Simulation summary

WO3 [P-421m], neutral W vacancy, 32-atom cell, W-rich
functional: PBEsol
formation energy: 12.67 eV